DFT results

Within SevenNet-l3i5 (machine-learned potential), ordered SrZr0.5Ti0.5O3 (Fm-3m, No. 225) is found to have a polycrystalline shear modulus in the Voigt-Reuss-Hill approximation of 86.23 GPa, a Young's modulus E in the Hill approximation of 219.4 GPa, a ν_VRH of 0.272, a speed of sound (longitudinal, polycrystalline) of 7.378 km/s, a polycrystalline transverse sound velocity of 4.128 km/s and a θ_D^el of 575.0 K. Within DFT (r2SCAN), the (001) surface of gamma-stannous fluoride (P41212, No. 92) (film 10.2 angstroms in thickness) (remark: doubtful: it includes the strain energy of another functional's geometry) is found to have a surface formation energy of 0.17 J m⁻². Within MACE-MPA-0 (machine-learned potential), BiTiO3 (P4mm, No. 99) is found to have a mean atomic volume of 13.0 Å3/atom. Within SevenNet-0 (machine-learned potential), the neutral fluorine interstitial in CaGa2S4 (calcium thiogallate) (Cccm, No. 66) (vs. pure elements, 28 atoms/cell) is found to have a ΔE_f of -1.68 eV.